When Au2AsPO8 (#81) is calculated with DFT (r2SCAN), the directionally averaged hole effective mass (harmonic mean) is 2.800 m_e, the G_Hill is 41.88 GPa, the aggregate Young's modulus Y (VRH) is 102.8 GPa, the mixing enthalpy with respect to I-4 AuAsO4 and I-4 AuPO4 is 7.238 meV atom⁻¹, the Poisson's ratio (Hill) is 0.228 and the speed of sound (longitudinal, polycrystalline) is 4.226 km/s.

When the (001) surface plane of Sc2TiO5 (#63) (20.0 Å film) is calculated with PBEsol+DMFT, the largest long-lived d-shell local moment in the paramagnetic state is 0.000 Bohr magnetons and the largest instantaneous d-shell magnetic moment is 1.191 Bohr magnetons.

We ran DFT (PBEsol) on N_O (4-fold site) in La4Zr3O12 (#148) (1 in 24) and found that its ΔE_sub is 5.54 eV.

We ran HISS on a (110) film of Ti4IrCu (about 8 Å thick, with Au for the outermost Cu) (remark: doubtful) and found that its work function is 4.14 eV.